Calculated properties

ordered CaSi0.25Ge0.75 [Cm] was studied in BEEF-vdW, where its density of states within about 0.2 eV of the Fermi level equals 0.429 states/eV per atom.
MoH3F3 [R3m] (at 4 GPa) was studied in HSE06+D3, where its change in volume equals -3.891 %.
MoScN2 [R-3m] was studied in PBEsol+DMFT, where its largest lasting moment of a d shell in the paramagnet equals 0.189 μB, its largest instantaneous moment of a d shell equals 1.720 μB and its mass enhancement of the quasiparticles equals 1.188.
CuTa [P2_1/m] (on the lattice of TaRh) was studied in r2SCAN, where its density of states within about 0.2 eV of the Fermi level equals 0.821 states/eV per atom, its mean Fermi velocity equals 3.758 10⁵ m/s, its shear modulus (Hill average) equals 38.80 GPa, its Young's modulus (Hill average) equals 106.7 GPa, its Poisson's ratio (Hill average) equals 0.375 and its longitudinal speed of sound in a polycrystal equals 3.882 km/s.
Ga4In2P3Sb3 [P3m1] (on the lattice of In2Al4P3Sb3) was studied in r2SCAN, where its mean distance to the nearest neighbour equals 2.497 Å and its mean distance from the Ga site to its 4 nearest neighbours equals 2.534 Å.
Within PBEsol, PtCo3Fe3Mn [P4mm] (-2% biaxial strain in the (001) plane) (remark: not the ground state) is found to have a strain normal to the (001) plane of 2.255 %.
CoTi [Pnma] was studied in optB88-vdW, where its density of states within about 0.2 eV of the Fermi level equals 0.833 states/eV per atom.
Al2AuLiSe4 [I-42m] was studied in HSE06, where its formation energy equals -0.91 eV/atom.
Within rev-vdW-DF2, GaBr2 [Cm] is found to have a hole mass (harmonic mean over directions) of 0.717 m_e.
Within LDA (VWN)+SOC, ZnNi2Sc3 [P4/mmm] is found to have a density of states within about 0.2 eV of the Fermi level of 0.697 states/eV per atom.
Within PBEsol, CdCu2SiSe4 [I-42m] is found to have an electron effective mass of 0.05 m_e.
ZrSiC2 [P3m1] (+1% biaxial strain in the (0001) plane) was studied in PBEsol, where its energy relative to the unstrained cell equals 2.276 meV/atom and its mean in-plane stress, positive in tension equals 2.999 GPa.